tetragonal BaAg2GaGe [P4/nmm], neutral Ga vacancy (V_Ga), 30-atom cell, chemical potentials of the pure elements; PET-OMat-S (machine-learned potential); formation energy E_f 0.9 eV
triclinic PbSn2S3 [P-1], neutral S vacancy (V_S) (site 1 of 3), 36-atom cell, chemical potentials of the pure elements; r2SCAN+rVV10+SOC (remark: doubtful: it includes the strain energy of another functional's geometry); formation energy E_f 2.3 eV